DFT results

CsYCdSe3 [Cmcm, #63], evaluated at temperature T = 300 K by r²SCAN+rVV10 → cubic forces at classical thermal displacements percent of harmonic 21, four phonon percent of heat carrying phonons scattering 15, tunnelling percent of conductivity 7
LaAuO3 [Pbcm, #57], holes by r²SCAN with spin–orbit coupling → Seebeck coefficient at 600 K (doping 1e+18 per cm³) 769 μV/K, Seebeck coefficient at 600 K (doping 1e+19 per cm³) 571 μV/K, Seebeck coefficient at 600 K (doping 1e+20 per cm³) 372 μV/K, Seebeck coefficient at 600 K (doping 1e+21 per cm³) 173 μV/K
1T-hafnium disulfide by r²SCAN+rVV10 → percent change of axes for 1 percent of volume (a) 0.12, percent change of axes for 1 percent of volume (c) 0.75
Ba2CaTe3 [P-3m1, #164] by r²SCAN+rVV10 → highest phonon frequency 200 cm-1, highest longitudinal phonon frequency at gamma 200 cm-1, mean phonon frequency 95 cm-1, Debye temperature of the mean phonon frequency 182 K, widest phonon gap 0 cm-1, zero point energy 17.7 meV/atom
Tl3AsSe3 (thallium arsenic selenide) [R3m, #160] by r²SCAN+rVV10 → vibrational free energy (50 K) 13 meV/atom, vibrational free energy (100 K) 2 meV/atom, vibrational free energy (200 K) -37 meV/atom, vibrational free energy (298 K) -87 meV/atom, vibrational free energy (600 K) -284 meV/atom, vibrational free energy (1000 K) -606 meV/atom
MoO(P2O7) [C2/m, #12] by r²SCAN+rVV10 → isochoric specific heat at 298 K 0.610 J/(g K)
La3CuGeSe7 [P6_3, #173] by r²SCAN+rVV10 and r²SCAN → strongest infrared line 167 cm-1, strongest infrared line's intensity 979 km/mol, total infrared intensity 2844 km/mol, highest polar longitudinal frequency 305 cm-1
K3ScV2O8 [P-3m1], holes by r²SCAN with spin–orbit coupling → highest power factor over relaxation time (300 K) 26 ×10¹⁰ W/(m K² s), highest power factor over relaxation time (600 K) 34 ×10¹⁰ W/(m K² s), highest power factor over relaxation time (900 K) 36 ×10¹⁰ W/(m K² s)
Y2AgAuO4 [P-6m2, #187] by r2SCAN → electron Frohlich coupling 1.67, electron polaron binding 92 meV, electron polaron mass 1.2 m_e, mean longitudinal polar phonon 55 meV
V2O2F3 [P-1, #2] by r²SCAN+U and HSE06 → highest polar longitudinal frequency 861 cm-1
Cs2Hg3Ge2S8 [P-1, #2], electrons by r²SCAN with spin–orbit coupling → Seebeck coefficient at 600 K (doping 1e+18 per cm³) -478 μV/K, Seebeck coefficient at 600 K (doping 1e+19 per cm³) -286 μV/K, Seebeck coefficient at 600 K (doping 1e+20 per cm³) -138 μV/K, Seebeck coefficient at 600 K (doping 1e+21 per cm³) -54 μV/K
LuBi2O4Cl [P4/mmm] by r2SCAN → strongest infrared line 272 cm-1, strongest infrared line's intensity 3924 km/mol, total infrared intensity 6597 km/mol, highest polar longitudinal frequency 560 cm-1
La3InGa2 [P4/mmm, #123] by r2SCAN → plasma energy 3.3 eV, root mean square Fermi speed 0.53 ×10⁶ m/s, coupling weighted logarithmic mean phonon energy 7.7 meV, coupling weighted root mean square phonon energy 10 meV, lambda times mean square phonon energy 39 meV², phonon energy below which half of lambda lies 8.1 meV
Ba8Bi4OF2 [I4/mmm, #139] by HSE06 with spin–orbit coupling → undoped Seebeck coefficient with scattering by density of states (300 K) 562 μV/K, undoped Seebeck coefficient with scattering by density of states (600 K) 253 μV/K, undoped Seebeck coefficient with scattering by density of states (900 K) 148 μV/K
FeRhTeO6 [P4_2nm, #102] by r²SCAN+U and HSE06 → electronic permittivity 5.64, ionic permittivity 7.12, refractive index 2.38, birefringence 0.223, reflectance below the gap 0.166, electronic polarisability 14.2 Å³ per formula unit
MgZn7Se8 [F-43m, #216] by r2SCAN → strongest infrared line 198 cm-1, strongest infrared line's intensity 1491 km/mol, total infrared intensity 3009 km/mol, highest polar longitudinal frequency 320 cm-1